DFT results

DFT-PBEsol predicts that LaZr2Ir2 in I4/mmm (at 3 GPa) has a density of states within about 0.2 eV of the Fermi energy of 0.704 states/eV per atom.
DFT-HSE06 predicts that trigonal LaGa3Al2 in P-3m1 has a density of states within about 0.2 eV of the Fermi energy of 0.256 states/eV per atom.
MS1 predicts that rhombohedral ZnIn4P4S in R3m has a hole effective mass m_h* harmonically averaged over directions of 0.230 mₑ.
BEEF-vdW predicts that tetragonal BaSrCu2S2F2 in P4mm has a B_0 of 56 GPa.